First-principles data

Cd5S3Se2 (space group R3m) by PET-OMAD-S+D3(BJ) (machine-learned potential) -> cell volume per atom 25 Å^3/atom
RuPtInSb (space group Cm), +1.2% biaxial strain in the (001) plane by r2SCAN -> density of states N(E) averaged over approximately EF ± 0.2 eV 0.426 states/eV per atom, E_strained − E_unstrained 4.298 meV/atom, mean in-plane normal stress in the tension-positive convention 2.908 GPa
Ni4MgGe (space group P-6m2, hexagonal) by LAK (remark: doubtful: it includes the strain energy of another functional's geometry) -> formation energy from the elements 0.0 eV per atom
ScYN2 (space group P3m1, trigonal) by MACE-MPA-0 (machine-learned potential) (remark: doubtful; without LO-TO splitting) -> highest optical phonon frequency at Γ 507 cm⁻¹